Calculated properties

Task: estimate the HSE06 result for a F-on-O substitution next to an Y-on-Hf substitution (F_O–Y_Hf) in monoclinic hafnium oxide (charge -1, spin 1/2, on the O site with 3 Hf at a mean 2.08 Å, about C1 symmetry, nucleus: Hf with 6 O at 2.07 to 2.27 Å and 1 F at 2.16 Å, with the most spin) (remark: hardly checked against measurements for such a metal; the orbital term is left out, and may be large; the isotropic part lacks core polarization).
Answer: principal component of A(¹⁷⁷Hf) with the smallest absolute value 4.25 MHz, intermediate-magnitude principal value of the ¹⁷⁷Hf hyperfine tensor -14.3 MHz and ¹⁷⁷Hf HFC principal value Aii (greatest in magnitude) -21.6 MHz